Simulation summary

Calculations on Zr7MoN8 (Fm-3m) with r2SCAN+rVV10 yield a bulk modulus of 274 GPa.
With DFT-HSE06, we obtain for Zn3K4F10 (I4/mmm, #139) a calculated band gap of 6.56 eV.
With DFT-HSE06, we obtain for SnCrSe3 (R-3, #148) a calculated band gap of 0.90 eV.
Calculations on AuSn3Se2 (P-3m1) with r2SCAN+rVV10 yield a bulk modulus of 65 GPa.